DFT results

With r²SCAN+rVV10+SOC, we obtain for a freestanding sheet of WNbS$_{3}$Se (P2$_{1}$/m, no. 11) (N = 2 layers) a work function Φ of 5.79 eV.

Calculations on a neutral P-site vacancy ($\mathrm{V_{P}}$) (site 2 of 5) in ordered AlP$_{0.875}$As$_{0.125}$ (Amm2, no. 38) (periodic cell with 32 atoms) with HSE06 hybrid DFT yield a theoretical HOMO-LUMO gap of 0.000 eV and a maximum atom-resolved spin moment of 0.068 μB.

Calculations on the (010) surface of Sc2Ga3AlN6 (Cmmm) (12.8 Å film) with DFT (PBEsol) yield a surface energy σ of 0.90 J m⁻².

With DFT-LDA, we obtain for Zn$_{3}$CaGe$_{2}$ (100) (C2/m, no. 12) (7.2-Å-thick slab) a work function Φ of 4.02 eV.

Calculations on Al$_{10}$Pb$_{2}$Ga$_{13}$N$_{25}$ (P1, no. 1) (far configuration) with HSE06 hybrid DFT (remark: doubtful: the reference from which the result counts may be unsound) yield a pair interaction energy (negative = attractive) of -0.209 eV.

With MS1, we obtain for PdNbSi (Pnma, no. 62) (remark: doubtful: it includes the strain energy of another functional's geometry) a formation energy from the elements of -0.70 eV atom⁻¹.

With r²SCAN+SOC, we obtain for a neutral Pd-site vacancy ($\mathrm{V_{Pd}}$) in PdBe$_{12}$ (I4/mmm, no. 139) (periodic cell with 52 atoms) an electronic density of states near the Fermi level (within about 0.4 eV) of 0.171 states/eV per atom.

With r2SCAN meta-GGA, we obtain for Na3LiB4C4 (P-6m2) a bulk modulus of 146 GPa.

With HISS, we obtain for Pt$_{2}$B (P6$_{3}$/mmc, no. 194) an electronic density of states near the Fermi level (within about 0.4 eV) of 0.375 states/eV per atom.

Calculations on a S dopant on a P site ($\mathrm{S_{P}}$) (4-fold site) in tungsten diphosphide (Cmc2$_{1}$, no. 36) (site fraction 1/24) with r2SCAN meta-GGA yield an electronic density of states near the Fermi level (within about 0.4 eV) of 0.164 states/eV per atom.

With DFT-LDA, we obtain for a P dopant on a Mo site ($\mathrm{P_{Mo}}$) in molybdenum(VI) oxide-II (25% P doping) a theoretical maximum gap around the Fermi energy of 2.546 eV and a theoretical HOMO-LUMO gap of 0.000 eV. As measured, undoped MoO3 (Pnma) has a band gap of 2.9 eV (crystalline).

Calculations on IrMn$_{2}$N (11$\bar{2}$0) (P$\bar{6}$m2, no. 187) (6.6-Å-thick slab) with DFT (PBEsol) (remark: doubtful) yield an electronic density of states near the Fermi level (within about 0.2 eV) of 0.910 states/eV per atom, a spin polarization around the Fermi energy of 1.90 % and a maximum atom-resolved spin moment of 2.371 μB.